DFT results

- In4SnMgSe8 (R3m, rhombohedral), neutral In-site vacancy (4-fold site), 28-atom supercell, referenced to the pure elements: TM (remark: doubtful: it includes the strain energy of another functional's geometry) defect formation energy 0.04 eV